Li4Pt3Zn2 [Cccm] by r2SCAN+rVV10 -> crystallographic density D_x 10.48 g cm⁻³, signed distance to the hull of all other phases (positive above) 28 meV per atom, E_coh per atom 3.67 eV atom⁻¹, D(E_F) 0.29 per eV per atom
Fe19Si12O48 [P-1] by r2SCAN+U -> crystallographic density D_x 4.13 g cm⁻³, signed distance to the hull of all other phases (positive above) 41 meV per atom
YPd₂Sn [Pna2₁] by r2SCAN -> crystallographic density D_x 8.49 g cm⁻³, signed distance to the hull of all other phases (positive above) 48 meV per atom, E_coh per atom 4.75 eV atom⁻¹, D(E_F) 0.30 per eV per atom
Ti₂GaSb₃ [P4̄m2] by r2SCAN -> crystallographic density D_x 7.24 g cm⁻³, signed distance to the hull of all other phases (positive above) 40 meV per atom, E_coh per atom 3.72 eV atom⁻¹, D(E_F) 0.42 per eV per atom